Computed values

| Formula | Space group | Method | Distance from magnesium to the closest atom in its first coordination shell [Å] | d$_{max}$ from Mg to its first coordination shell [Å] |
|---|---|---|---|---|
| MgSnP$_2$O$_8$ | C2/m, #12 | r²SCAN | 1.957 | 2.200 |